Computed values

According to DFT-PBE, Hf3NbC4 [R-3m] has a mass density of 11.52 g cm⁻³, a mean NN distance of 2.292 Å, a lattice parameter along the a axis of 3.254 Å, a lattice parameter c of 31.90 Å and an average of the 6 shortest interatomic distances from the Hf site of 2.313 Å. According to PBE+SOC, FeAl<sub>3</sub> [Pm-3m] (remark: doubtful) has a N(E) within ~0.2 eV of E<sub>F</sub> of 0.746 states/eV per atom, a mean magnitude of the group velocity on the Fermi surface of 3.621 10⁵ m/s, a G<sub>VRH</sub> of 68.76 GPa, an aggregate Young's modulus Y (VRH) of 175.2 GPa, a single-crystal elastic constant C11 of 192.9 GPa and a single-crystal elastic constant C12 of 97.63 GPa. Measurements on FeAl3 (C2/m) find a Young's modulus of 136 GPa. According to rVV10, cubic TiPbO<sub>3</sub> [Pm-3m] (started as Pm-3m) has a heat of formation of -2.54 eV/atom. Experiment gives TiPbO3 (macedonite, P4mm) a formation enthalpy of -1198.7 kJ/mol (298.15 K). According to DFT (r2SCAN), Ni<sub>3</sub>TeO<sub>6</sub> [R3] (no spin) has a mass density of 6.497 g cm⁻³ and a mean NN distance of 1.983 Å. According to PBE+D3(BJ), zinc-blende AlN has an effective mass of electrons of 0.37 m_e. According to RPBE, TaSbV<sub>2</sub>O<sub>10</sub> [P4] (+0.8% biaxial strain in the (001) plane) has an effective mass of electrons of 1.23 m_e. At the WC level, HfO2 [Pca21] shows an effective mass of electrons of 1.91 m_e. At the WC level, zinc-blende BP [F-43m] shows a Poisson's ratio ν<sub>H</sub> in the Hill approximation of 0.136, a calculated Vickers hardness (empirical relation) of 24.69 GPa, a longitudinal wave velocity of the polycrystalline aggregate of 11.38 km/s, a S-wave velocity of the polycrystalline material of 7.386 km/s and a Debye characteristic temperature from elastic data of 1066 K. In experiments on BP (F-43m), the Poisson's ratio is 0.19, the Vickers hardness is 3500 kgf/mm² (microhardness) and the Debye temperature is 985 K. At the MACE-MPA-0+D3(BJ) (machine-learned potential) level, ordered WS<sub>1.5</sub>Te<sub>0.5</sub> [Imm2] (+1.2% biaxial strain in the (010) plane) shows a ΔE vs. the undeformed cell of 3.827 meV per atom and a mean biaxial stress (tension positive) of 2.577 GPa. At the non-SCC DFTB (tight binding) level, 3C-SiC shows a ΔE relative to R3m of -4.60 meV per atom. According to hybrid DFT (HSE06), an atomically thin sheet of ordered Hf<sub>0.5</sub>Ti<sub>0.5</sub>Se<sub>2</sub> has a calculated band gap of 0.69 eV. At the PBE+D3(BJ) level, trigonal Se [P3<sub>2</sub>21] (+0.8% biaxial strain in the (0001) plane) (remark: doubtful) shows a static k value of 24.1. In experiments on unstrained Se (trigonal, P3121), the static permittivity is 8.5.